With PBEsol ΔSCF on r2SCAN+rVV10 geometries, we obtain for a Ta atom (in C10H31N5Ta, which has no bond to the surface; bonded to 5 N) of reacted Ta(NMe2)5 (turned into C10H31N5Ta (with H from the slab, with no bond to the surface)) on (0001) surface of β-Si3N4 with OH and NH coverages of 6.0 and 6.0 nm⁻² (at a coverage of 0.67/nm²) (remark: its lab check passed, but had no case like this; the surface is metastable, as it has a lower form; its calibration, in a metal, may not carry over; other products may be lower; less sure for a transition metal in a compound) a binding energy E_b of the tantalum 4f7/2 level with respect to the vacuum level of the surface without adsorbates (calibrated to one measured line) of 30.44 eV.

With RPBE ΔSCF on r2SCAN+rVV10 geometries, we obtain for a surface Ta atom (bonded to 3 N, and to C of the adsorbate; level with the adsorbate-free surface's top heavy atom) beside reacted HCOOH (split into CH2O (on Ta) and O (on Ta)) on bare θ-TaN(0001), ending in Ta (at a coverage of 1.12/nm²) (remark: its lab check passed, but had no case like this; the surface is metastable, as it has a lower form; its calibration, in a metal, may not carry over; other products may be lower) a Ta 4f7/2 core-level binding energy (CLBE, Fermi-level reference, aligned to one measured peak) of 22.42 eV.

Calculations on a Ta atom (in C6H19N3OTa; bonded to O and 3 N, and to 2 O of the surface) of the adsorbed product of the step O-Ta(NMe2)4* + H2O → O-Ta(NMe2)3(OH)* + HNMe2 (earlier: Ta(NMe2)5 binds at O-H and loses NMe2 as HNMe2) on a-InGaZnO4 (6.9 OH/nm²) (at a coverage of 0.86/nm²) with r2SCAN ΔSCF on r2SCAN+rVV10 geometries (remark: its lab check passed, but had no case like this; one small patch, and a learned potential made the glass; the surface is metastable, as it has a lower form; its calibration, in a metal, may not carry over; the product may have lower forms; less sure for a transition metal in a compound) yield a binding energy E_b of the tantalum 4f7/2 level with respect to the vacuum level of the surface without adsorbates (calibrated to one measured line) of 30.14 eV.

With r2SCAN ΔSCF on r2SCAN+rVV10 geometries, we obtain for a surface Ta atom (bonded to H and 10 Ta, and to Si of the adsorbate; level with the adsorbate-free surface's top heavy atom) beside reacted SiH2Cl2 (split into SiH (on Ta), H (on Ta) and 2 × Cl (on Ta)) on pristine Ta(110) (at a coverage of 0.81/nm²) (remark: its lab check passed, but had no case like this; other products may be lower) a Ta 4f7/2 core-level binding energy (CLBE, Fermi-level reference, aligned to one measured peak) of 21.82 eV, a XPS chemical shift of Ta 4f7/2 from the substrate component of 0.25 eV, an initial-state contribution to the Ta 4f7/2 core-level shift relative to the substrate peak of 0.24 eV and a screening component of the substrate-referenced tantalum 4f7/2 binding-energy shift of 0.01 eV.